Simulation summary

gaseous Ru(PF3)4, name: tetrakis(trifluorophosphine)ruthenium by G0W0@ωB97X-D3(BJ)//ωB97X-D3(BJ) (remark: not checked against measurements) → vertical ionization energy from occupied level 19 (counted from the HOMO, degenerate levels as one) 23.0 eV, vertical ionization energy from occupied level 20 (counted from the HOMO, degenerate levels as one) 38.5 eV, vertical ionization energy from occupied level 21 (counted from the HOMO, degenerate levels as one) 40.0 eV
gaseous Rh(acac)3, name: tris(acetylacetonato)rhodium by G0W0@ωB97X-D3(BJ)//ωB97X-D3(BJ) (remark: not checked against measurements) → vertical ionization energy from occupied level 19 (counted from the HOMO, degenerate levels as one) 16.3 eV, vertical ionization energy from occupied level 20 (counted from the HOMO, degenerate levels as one) 17.2 eV, vertical ionization energy from occupied level 21 (counted from the HOMO, degenerate levels as one) 17.9 eV, vertical ionization energy from occupied level 22 (counted from the HOMO, degenerate levels as one) 19.0 eV, vertical ionization energy from occupied level 23 (counted from the HOMO, degenerate levels as one) 22.3 eV, vertical ionization energy from occupied level 24 (counted from the HOMO, degenerate levels as one) 23.7 eV
gaseous NiCl(NH2), name: amidochloronickel by G0W0@ωB97X-D3(BJ)//ωB97X-D3(BJ) (remark: not checked against measurements) → vertical ionization energy from occupied level 19 (counted from the HOMO, degenerate levels as one) 17.1 eV, vertical ionization energy from occupied level 20 (counted from the HOMO, degenerate levels as one) 23.8 eV, vertical ionization energy from occupied level 21 (counted from the HOMO, degenerate levels as one) 26.7 eV
gaseous Rh(acac)2, name: bis(acetylacetonato)rhodium by G0W0@ωB97X-D3(BJ)//ωB97X-D3(BJ) (remark: not checked against measurements) → vertical ionization energy from occupied level 19 (counted from the HOMO, degenerate levels as one) 14.2 eV, vertical ionization energy from occupied level 20 (counted from the HOMO, degenerate levels as one) 14.4 eV, vertical ionization energy from occupied level 21 (counted from the HOMO, degenerate levels as one) 15.0 eV, vertical ionization energy from occupied level 22 (counted from the HOMO, degenerate levels as one) 16.0 eV, vertical ionization energy from occupied level 23 (counted from the HOMO, degenerate levels as one) 16.4 eV, vertical ionization energy from occupied level 24 (counted from the HOMO, degenerate levels as one) 16.6 eV